Calculated properties

Q: What does r2SCAN give for the Zr–vacancy complex (Zr_Si–V_O) in α-quartz SiO2 (net spin 1 μB at charge +1 and 0 μB at charge 0) (remark: one charge is never the lowest (negative U); this method missed its lab check)?
A: The transition level above valence band (+1/0) is 1.97 eV and the transition level below conduction band (+1/0) is 4.64 eV.

Q: What does HSE06 on r²SCAN geometries give for 4H-SiC (P63mc) with a substitutional Pb concentration of 1.3×10²¹/cm³ (2.78% of C lattice sites) (periodic array of neutral dopants, site beside 4 Si (hexagonal), at the undoped r2SCAN lattice, site symmetry 3m, no spin-orbit coupling) (remark: not checked against measurements)?
A: The calculated band gap of the undoped host is 3.137 eV.

Q: What does r²SCAN ΔSCF on r²SCAN+rVV10 geometries give for an S atom (bonded to 2 H, and to Ge of the surface) of intact adsorbed H2S on unpassivated germanium (100) in the p(2×2) tilted-dimer structure (coverage 0.78 per nm²) (remark: its lab check passed, but had no case like this; less sure, as electrons probably drifted into a level that the hole pulls down)?
A: The core-level S 2p3/2 binding energy (from the vacuum level of the adsorbate-free surface, calibrated to one measured line) is 169.24 eV.

Task: estimate the B2GP-PLYP-D3(BJ)//ωB97X-D3(BJ) result for the gas-phase dissociative ionization e⁻ + Ti(NH2)2(NMe2)2 → Ti(NH2)2(NMe2) + NMe2⁺ (rearranged) + 2 e⁻ (remark: not checked against measurements).
Answer: thermochemical threshold energy at 0 K 9.17 eV

Q: What does ωB97M-V/SMD//B3LYP-D4 give for the aqueous cleavage of the Sn-O bond of Sn(CH3)2(OH)-OSn(OH)2CH3 (a cluster model of a tin-oxo resist) by water (3 further explicit waters, in pure water, hydrolysis) (remark: this method missed its lab check; no saddle was found, so a constrained structure stands in for it; includes the metal's uptake of water; the metal may hold too few waters; forms with a further bridge, which can be much lower, were left out)?
A: The electronic energy of the transition state relative to the separated reactants (Sn-O breaks) is -34.1 kJ/mol.

Task: estimate the transition-state theory on PBEsol with r²SCAN+rVV10's prefactor result for a single nickel adatom at a close-packed step of Cu(100) (remark: the same calculation in r2SCAN+rVV10 missed its lab check on barriers).
Answer: rate per path of hopping on the terrace (25 °C) 0.016 s⁻¹, rate per path of hopping on the terrace (100 °C) 12 s⁻¹, rate per path of hopping on the terrace (250 °C) 25000 s⁻¹ and rate per path of hopping on the terrace (400 °C) 1.7e+06 s⁻¹

Q: What does PBEsol give for Ru substituting for Co at the coincidence interface of Si-terminated CoSi2(111) with N-terminated WC-type TaN(0001) (one solute atom per 0.86 nm², matched at 7:12 surface cells, rotated by 10.9°, TaN strained by -2.2% and -2.2%) (remark: the same calculation in r2SCAN missed its lab check; an idealized interface, with no sites tried inside the TaN; a lower structure may exist; the clean interface may be only metastable; the conductor would break within itself first; the fracture surfaces are metastable)?
A: The Rice-Wang change in the work of separation per solute atom (negative if embrittling) (solute on the CoSi2 fracture surface) is 0.61 eV.

Q: What does r2SCAN give for an In atom (bonded to 6 O; 3.89 Å from the defect) at interstitial H (charge -1; as H on metal; nearest metals In at 1.8 Å, In at 2.3 Å, In at 2.5 Å, In at 3.1 Å and In at 3.1 Å) in a-In-Zn-O (cation ratio In:Zn = 5:1) (remark: such values missed their lab check, which had only other elements; a learned potential made the glass; usually not the lowest form at this charge; includes a lasting rearrangement of the glass)?
A: The quadrupole coupling C_Q of ¹¹⁵In is -227 MHz and the field-gradient asymmetry η is 0.83.